First-principles data

[HSE06 hybrid DFT] monoclinic SnGe2STe2 in Pm, No. 6, As substituting for S (next to 4 Ge and 2 Sn), 1-in-4 replacement (remark: doubtful: the cells may differ in a second way, such as a distortion that only some of them made, so their differences needn't come from the stated change): calculated largest Eg near the Fermi energy = 0.462 eV
[SevenNet-l3i5 (machine-learned potential)] orthorhombic CV2(0 0 1) in Pbcn, No. 60, 10.0 Å thin film: γ_surf = 3.64 J m-2